{"compound": "zinc-blende GaAs", "space_group": "F-43m", "system": "Rh on Ga's site", "method": "r2SCAN with HSE06 band edges", "remark": "spin-orbit coupling matters here, and is left out; less sure for a partly filled d or f shell; a charge may not be stable", "transition level above valence band (-1/-2) [eV]": 1.34, "transition level below conduction band (-1/-2) [eV]": 0.02}
{"compound": "bare monoclinic HfO2(-111)", "system": "ligand transfer O* + MoF6 → O-MoF5* + F*, which hands F to a top Hf atom (originally bonded to 6 O), 1.31 nm² cell", "method": "transition-state theory on rev-vdW-DF2//r2SCAN+rVV10", "remark": "not checked against measurements; a higher saddle may lie on the way", "log10 of the rate constant of crossing the barrier in s⁻¹ (from the adsorbed state, 150 °C)": 10.8, "log10 of the rate constant of crossing the barrier in s⁻¹ (from the adsorbed state, 250 °C)": 11.2, "log10 of the rate constant of crossing the barrier in s⁻¹ (from the adsorbed state, 350 °C)": 11.4}
{"compound": "wurtzite aluminum nitride", "space_group": "P63mc", "system": "As(N) center, ground-state configuration in each charge state", "method": "DD-r2SCAN", "remark": "the spin is unsure; not checked against measurements", "relaxation volume (charge +2, Fermi level at the valence band top) [Å³]": 15.8, "relaxation volume (charge +2, Fermi level at the conduction band bottom) [Å³]": 29.8, "slope of the formation energy with tensile biaxial strain in the (001) plane (charge +2, Fermi level at the valence band top) [meV/%]": -197, "slope of the formation energy with tensile strain under uniaxial stress along [100] (charge +2, Fermi level at the valence band top, minimum over orientations) [meV/%]": -95, "slope of the formation energy with tensile strain under uniaxial stress along [100] (charge +2, Fermi level at the valence band top, maximum over orientations) [meV/%]": -20}
{"compound": "6-atom Cu cluster on Si(100)-(2×1):Cl with one Cl on each dimer atom", "system": "most stable structure located, not reacted with the substrate", "method": "GGA-PBEsol", "remark": "the same calculation in r2SCAN+rVV10 missed its lab check; an atom lies within the surface; a larger cell may hold a lower, longer shape; rests on an intact structure that is metastable against reacting with the surface", "binding energy per atom against isolated adatoms (positive if bound) [eV]": 0.47, "energy to detach one atom as an isolated adatom [eV]": 0.32, "energy per atom relative to the bulk metal [eV]": 1.11, "binding energy per atom against free atoms (positive if bound) [eV]": 2.97, "energy to split into adsorbed clusters of 4 and 2 atoms [eV]": 0.59, "energy to split into adsorbed clusters of 3 and 3 atoms [eV]": 0.29}